acetylacetone (enol) adsorbed on bare NiO(100), coverage 0.73 per nm², intact
functional: r²SCAN+rVV10
remark: no Hubbard U
shortest O_ads–Ni_surf bond distance: 2.15 Å
largest change in carbon-oxygen bond length on adsorption: 0.017 Å
largest change in carbon-carbon bond length on adsorption: -0.012 Å